First-principles data

DFT-PBEsol run on BaMg2Au3 in P4/mmm, no. 123 finished: V/N = 21.0 Å³/atom
DFT-PBEsol run on Fe3Ga2SiGe3 in Cmcm, no. 63 finished: V/N = 13.1 Å³/atom